DFT results

According to r²SCAN, Sc2RhCuGa4 (Amm2) has a 3d-projected local density of states at the Fermi level per eV per scandium atom of 0.69, a 4d-projected local density of states at the Fermi level per eV per rhodium atom of 0.33, a 3d-projected local density of states at the Fermi level per eV per copper atom of 0.081, a 4s-projected local density of states at the Fermi level per eV per gallium atom of 0.025 and a 4p-projected local density of states at the Fermi level per eV per gallium atom of 0.24. At the r²SCAN level, V15Mn (Cmmm) shows a 3d-projected local density of states at the Fermi level per eV per vanadium atom of 1.19 and a 3d-projected local density of states at the Fermi level per eV per manganese atom of 0.71. At the r²SCAN level, LaMgNiCd (Cmc21) shows a 5d-projected local density of states at the Fermi level per eV per lanthanum atom of 0.88, a 4f-projected local density of states at the Fermi level per eV per lanthanum atom of 0.093, a 3d-projected local density of states at the Fermi level per eV per nickel atom of 0.36 and a 4d-projected local density of states at the Fermi level per eV per cadmium atom of 0.010. At the r²SCAN level, Y3Co4Ni2 (P-6m2) shows a 4d-projected local density of states at the Fermi level per eV per yttrium atom of 0.37, a 3d-projected local density of states at the Fermi level per eV per cobalt atom of 0.79 and a 3d-projected local density of states at the Fermi level per eV per nickel atom of 0.55. According to r²SCAN, YSc2SnC (P4/mmm) has a 4d-projected local density of states at the Fermi level per eV per yttrium atom of 0.61, a 3d-projected local density of states at the Fermi level per eV per scandium atom of 0.84, a 5s-projected local density of states at the Fermi level per eV per tin atom of 0.003, a 5p-projected local density of states at the Fermi level per eV per tin atom of 0.013 and a 2p-projected local density of states at the Fermi level per eV per carbon atom of 0.034. At the r2SCAN+rVV10 level, BaSrPd (P3m1) shows a 5d-projected local density of states at the Fermi level per eV per barium atom of 0.40, a 4d-projected local density of states at the Fermi level per eV per strontium atom of 0.31 and a 4d-projected local density of states at the Fermi level per eV per palladium atom of 0.029. At the r²SCAN level, Sr6Zn5Ga (Cmmm) shows a 4d-projected local density of states at the Fermi level per eV per strontium atom of 0.69, a 3d-projected local density of states at the Fermi level per eV per zinc atom of 0.005, a 4s-projected local density of states at the Fermi level per eV per gallium atom of 0.040 and a 4p-projected local density of states at the Fermi level per eV per gallium atom of 1.15. At the r²SCAN level, PtZnAl (Cmcm) shows a 5d-projected local density of states at the Fermi level per eV per platinum atom of 0.16, a 3d-projected local density of states at the Fermi level per eV per zinc atom of 0.011 and a 3p-projected local density of states at the Fermi level per eV per aluminum atom of 0.30. According to r²SCAN, Sc2Pd (Pnma) has a 3d-projected local density of states at the Fermi level per eV per scandium atom of 1.18 and a 4d-projected local density of states at the Fermi level per eV per palladium atom of 0.13. At the r²SCAN level, Cu3MnSe2S2 (C2) shows a 3d-projected local density of states at the Fermi level per eV per copper atom of 0.46, a 3d-projected local density of states at the Fermi level per eV per manganese atom of 0.40, a 4p-projected local density of states at the Fermi level per eV per selenium atom of 0.63 and a 3p-projected local density of states at the Fermi level per eV per sulfur atom of 0.49. At the r²SCAN level, Pd4AgSn (C2/m) shows a 4d-projected local density of states at the Fermi level per eV per palladium atom of 0.30, a 4d-projected local density of states at the Fermi level per eV per silver atom of 0.062, a 5s-projected local density of states at the Fermi level per eV per tin atom of 0.14 and a 5p-projected local density of states at the Fermi level per eV per tin atom of 0.33. At the r²SCAN level, Ti6NbGa5 (Immm) shows a 3d-projected local density of states at the Fermi level per eV per titanium atom of 1.10, a 4d-projected local density of states at the Fermi level per eV per niobium atom of 0.24, a 4s-projected local density of states at the Fermi level per eV per gallium atom of 0.010 and a 4p-projected local density of states at the Fermi level per eV per gallium atom of 0.15. According to r²SCAN, Ti3Fe5 (P4/mmm) has a 3d-projected local density of states at the Fermi level per eV per titanium atom of 0.59 and a 3d-projected local density of states at the Fermi level per eV per iron atom of 0.62. According to r2SCAN+U, EuCo2(AsO4)2 (R-3) has a 5d-projected local density of states at the Fermi level per eV per europium atom of 0.001, a 4f-projected local density of states at the Fermi level per eV per europium atom of 1.54, a 3d-projected local density of states at the Fermi level per eV per cobalt atom of 0.003, a 4s-projected local density of states at the Fermi level per eV per arsenic atom of 0.00, a 4p-projected local density of states at the Fermi level per eV per arsenic atom of 0.00 and a 2p-projected local density of states at the Fermi level per eV per oxygen atom of 0.001. At the r²SCAN level, Mg8Au2Al (Imm2) shows a 5d-projected local density of states at the Fermi level per eV per gold atom of 0.025 and a 3p-projected local density of states at the Fermi level per eV per aluminum atom of 0.54. According to r²SCAN, ScRu4ZnGa2 (P4/mmm) has a 3d-projected local density of states at the Fermi level per eV per scandium atom of 0.29, a 4d-projected local density of states at the Fermi level per eV per ruthenium atom of 1.23, a 3d-projected local density of states at the Fermi level per eV per zinc atom of 0.058, a 4s-projected local density of states at the Fermi level per eV per gallium atom of 0.048 and a 4p-projected local density of states at the Fermi level per eV per gallium atom of 0.20.